formula, space group, system, functional, remark, result, measured
Co2AlSn2, "P-3m1, No. 164", +1% biaxial strain in the (10-10) plane, BLYP, -, "near-Fermi-level density of states (DOS, window half-width ≈ 0.2 eV) 0.500 states/eV per atom; strain-induced change in total energy 1.441 meV per atom; average in-plane stress (σxx + σyy)/2 (tensile > 0) 1.353 GPa", -
Fe3Cu2Co2, C2/m, on the lattice of Ru3Cu2Co2, DFT-LDA, -, "near-Fermi-level density of states (DOS, window half-width ≈ 0.2 eV) 1.022 states/eV per atom; spin polarization P close to the Fermi level -63.47 %; largest single-site spin moment (m_max) 2.604 μ_B", -
MoNiAg2Al6, "Amm2, No. 38", at 6 GPa, HISS, -, "near-Fermi-level density of states (DOS, window half-width ≈ 0.2 eV) 0.163 states/eV per atom", -
HfTi2Ga4, Immm, at 16 GPa, HSE, -, "near-Fermi-level density of states (DOS, window half-width ≈ 0.2 eV) 0.311 states/eV per atom", -
YRhC, "P42/mmc, No. 131", -, WC, -, "near-Fermi-level density of states (DOS, window half-width ≈ 0.2 eV) 0.503 states/eV per atom", -
Sr2ScPt4Ga3, P-4m2, -, r²SCAN, -, "near-Fermi-level density of states (DOS, window half-width ≈ 0.2 eV) 0.491 states/eV per atom", -
ordered Mg0.5Cd0.5Co, "P4/mmm, No. 123", -, mBEEF, not the ground state, "near-Fermi-level density of states (DOS, window half-width ≈ 0.2 eV) 0.453 states/eV per atom; average Fermi velocity 5.118 10⁵ m/s; spin polarization P close to the Fermi level -27.75 %; largest single-site spin moment (m_max) 1.731 μ_B", -
Mg2In3, R-3m, "-4.5% biaxial strain in the (11-20) plane, other dimensions held", r²SCAN, -, "near-Fermi-level density of states (DOS, window half-width ≈ 0.2 eV) 0.304 states/eV per atom; strain-induced change in total energy 38.55 meV per atom; average in-plane stress (σxx + σyy)/2 (tensile > 0) -6.411 GPa", -
Lu6In2N, "Fm-3m, No. 225", on the lattice of Sc6In2N, GGA-PBEsol, -, "near-Fermi-level density of states (DOS, window half-width ≈ 0.2 eV) 0.651 states/eV per atom; VRH shear modulus G 67.09 GPa; isotropic Young's modulus in the Voigt–Reuss–Hill (VRH) scheme 169.7 GPa; elastic constant C11 194.4 GPa; elastic constant C12 83.00 GPa; elastic constant C44 75.97 GPa", -
ScCo3B2, "P6/mmm, No. 191", -, GGA-PBEsol, -, "near-Fermi-level density of states (DOS, window half-width ≈ 0.2 eV) 0.521 states/eV per atom", -
PdNi5, "C2/m, No. 12", on the lattice of FeNi5, GGA-PBEsol, -, "near-Fermi-level density of states (DOS, window half-width ≈ 0.2 eV) 1.570 states/eV per atom; spin polarization P close to the Fermi level -78.12 %; largest single-site spin moment (m_max) 0.655 μ_B", -
Hf2CuAs4, P-4m2, -, WC, -, "near-Fermi-level density of states (DOS, window half-width ≈ 0.2 eV) 0.211 states/eV per atom", -
Fe3Cu4, R3, "+4.5% biaxial strain in the (10-10) plane, other dimensions held", r²SCAN, -, "near-Fermi-level density of states (DOS, window half-width ≈ 0.2 eV) 0.598 states/eV per atom; spin polarization P close to the Fermi level -50.75 %; largest single-site spin moment (m_max) 3.006 μ_B", -
Mn2STe, Pmc21, -, GGA-PBEsol, -, "near-Fermi-level density of states (DOS, window half-width ≈ 0.2 eV) 0.605 states/eV per atom; spin polarization P close to the Fermi level -51.79 %; largest single-site spin moment (m_max) 4.169 μ_B", -
Ag3Pd2Sn, "C2, No. 5", -, r2SCAN+SOC, -, "near-Fermi-level density of states (DOS, window half-width ≈ 0.2 eV) 0.326 states/eV per atom", -
Cd3Sn2SeTe4, "Imm2, No. 44", -, mTASK, -, "near-Fermi-level density of states (DOS, window half-width ≈ 0.2 eV) 0.161 states/eV per atom", -
delta-Sb2Te, -, +3% shear strain between [11-20] and [1-100], r2SCAN+D3(BJ), -, "near-Fermi-level density of states (DOS, window half-width ≈ 0.2 eV) 0.078 states/eV per atom; strain-induced change in total energy 2.651 meV per atom; shear component of the stress tensor 0.887 GPa", -
Co3PtAl4, "Pmmm, No. 47", on the lattice of Ru3PtAl4, r²SCAN, -, "near-Fermi-level density of states (DOS, window half-width ≈ 0.2 eV) 0.387 states/eV per atom; spin polarization P close to the Fermi level 12.41 %; largest single-site spin moment (m_max) 0.986 μ_B", -
YPt2Ge2, P4/nmm, at 9 GPa, r2SCAN-L, -, "near-Fermi-level density of states (DOS, window half-width ≈ 0.2 eV) 0.473 states/eV per atom", -
Mg4Sn3, Immm, at 0.5 GPa, optB88-vdW, -, "near-Fermi-level density of states (DOS, window half-width ≈ 0.2 eV) 0.397 states/eV per atom", -
VNi2Al, "P4/mmm, No. 123", -, HISS, -, "near-Fermi-level density of states (DOS, window half-width ≈ 0.2 eV) 0.502 states/eV per atom; average Fermi velocity 4.101 10⁵ m/s", -
MoCu3Al6, "P3m1, No. 156", -, WC, -, "near-Fermi-level density of states (DOS, window half-width ≈ 0.2 eV) 0.362 states/eV per atom", -
Ni2PtAl3, "P3m1, No. 156", "+1% biaxial strain in the (10-10) plane, other dimensions held", HSE, -, "near-Fermi-level density of states (DOS, window half-width ≈ 0.2 eV) 0.339 states/eV per atom; strain-induced change in total energy 2.654 meV per atom; average in-plane stress (σxx + σyy)/2 (tensile > 0) 3.218 GPa", -
Hg2PoTe, "P4/mmm, No. 123", -, GGA-PBEsol, -, "near-Fermi-level density of states (DOS, window half-width ≈ 0.2 eV) 0.579 states/eV per atom; average Fermi velocity 8.322 10⁵ m/s", -
TaTiW2, "Fm-3m, No. 225", -, GGA-PBEsol, -, "near-Fermi-level density of states (DOS, window half-width ≈ 0.2 eV) 1.133 states/eV per atom; average Fermi velocity 5.518 10⁵ m/s; VRH shear modulus G 71.78 GPa; isotropic Young's modulus in the Voigt–Reuss–Hill (VRH) scheme 195.4 GPa; elastic constant C11 329.0 GPa; elastic constant C12 187.1 GPa", -
Ta2Cr, "I4/mmm, No. 139", "+1% uniaxial strain along [110], other dimensions held", DFT-LDA, -, "near-Fermi-level density of states (DOS, window half-width ≈ 0.2 eV) 1.170 states/eV per atom; average Fermi velocity 3.781 10⁵ m/s", -
Ni3Fe, Pmmm, -, DFT-LDA, -, "near-Fermi-level density of states (DOS, window half-width ≈ 0.2 eV) 1.120 states/eV per atom; average Fermi velocity 2.509 10⁵ m/s; spin polarization P close to the Fermi level -51.17 %; largest single-site spin moment (m_max) 2.466 μ_B; ΔE relative to Pm-3m 24.04 meV per atom", "Ni3Fe (Pm-3m): ordered moment = 3 μB (for Fe, ordered alloy, approximate value, neutron scattering)"
Ge5Si4C, Imm2, +1% biaxial strain in the (001) plane, BEEF-vdW, -, "near-Fermi-level density of states (DOS, window half-width ≈ 0.2 eV) 0.072 states/eV per atom", -
U2Ir2In, "P4/mbm, No. 127", -, r²SCAN, -, "near-Fermi-level density of states (DOS, window half-width ≈ 0.2 eV) 1.256 states/eV per atom; spin polarization P close to the Fermi level 47.48 %; largest single-site spin moment (m_max) 1.801 μ_B", -
CoV, "Pm-3m, No. 221", -, DFT-LDA, -, "near-Fermi-level density of states (DOS, window half-width ≈ 0.2 eV) 1.538 states/eV per atom; average Fermi velocity 2.336 10⁵ m/s; spin polarization P close to the Fermi level 26.19 %; largest single-site spin moment (m_max) 0.977 μ_B; magnetocrystalline anisotropy energy (positive for an easy axis) 0.000 meV per atom; volumetric magnetocrystalline anisotropy Kmc (positive for easy axis, negative for easy plane) 0.000 MJ/m³", -
Zr2MoC2, P-6m2, on the lattice of Ti2MoC2, WC, -, "near-Fermi-level density of states (DOS, window half-width ≈ 0.2 eV) 0.306 states/eV per atom", -
ZrNiGe4, "P4/mmm, No. 123", "+2% biaxial strain in the (001) plane, other dimensions held", AM05, -, "near-Fermi-level density of states (DOS, window half-width ≈ 0.2 eV) 0.465 states/eV per atom", -